HSE06@PBE predicts that an ultrathin sheet of indium gallium sulfide (InGaS2) (remark: doubtful) has an ionisation energy of 6.71 eV. DFT (LDA) gives Sn3S4Se2 in P-3m1 (+1.5% biaxial strain in the (0001) plane) a calculated electronic band gap of 0.59 eV. DFT-HSE06 gives LiAgCSe3 in Cc (at 6 GPa) a calculated E_g^dir of 1.990 eV. HSE06@PBE predicts that artroeite (H2PbAlO2F3) has a calculated E_g^dir of 6.031 eV. DFT (LDA) predicts that ZrNbMo2Si4 in Pmmm (remark: doubtful: it includes the strain energy of another functional's geometry) has a heat of formation of -0.28 eV per atom. DFT-PBE gives NbCoPb intermetallic in F-43m (ε_biax = +4.5% in the (110) plane) a V/N of 19.3 A^3/atom. PBE+D3(BJ) gives SnBi2Sb2Te7 in P-3m1 a minimum optical phonon frequency ω_min at the Γ point (imaginary modes negative) of 19.99 1/cm. DFT-PBE gives tantalum tungsten nitride (TaWN2) in Imm2 ((001) in-plane biaxial strain of +1.5%, no out-of-plane cell relaxation) a density of states within about 0.2 eV of the Fermi energy of 0.371 states/eV per atom, a mean Fermi speed of 5.173 10⁵ m/s, a strain energy of 12.53 meV atom⁻¹ and an average in-plane normal stress (+ tensile, − compressive) of 12.34 GPa. DFT-PBEsol gives RuAsS in P2_1/c (in the FeAsS lattice) a nearest-neighbor distance averaged over all atoms of 2.220 Å and a ⟨d_NN⟩ (Ru site, 7-fold coordination) of 2.341 Å. DFT-r2SCAN gives wurtzite CdO a bulk modulus B of 101 GPa. When CdO (Fm-3m) is measured, the bulk modulus is 140 GPa. DFT-PBE gives TaSbO5 in I4mm (at 10 GPa) (remark: doubtful) a hole eff. mass (directional harmonic avg.) of 1.491 m0. optB88-vdW predicts that Sr2HfTiO6 in P4/mmm (at 3 GPa) (remark: doubtful) has an average electron effective mass of 0.66 m0. DFT-PBEsol gives Bi2VAsO8 in I-4 (remark: doubtful: it includes the strain energy of another functional's geometry) a heat of formation of -1.71 eV per atom. DFT-r2SCAN predicts that WO2 in P21/c has a density of states within about 0.4 eV of the Fermi energy of 0.172 states/eV per atom. DFT (LDA) gives SnGe2C in P3m1 a stiffness matrix element C44 of -43.83 GPa. rigid-ion Morse (force field) predicts that Al2O3 in R3m (-2.4% uniaxial strain along [0001]) has a strain energy of 5.127 meV atom⁻¹ and a longitudinal stress in uniaxial tension (+) or compression (−) of -7.831 GPa.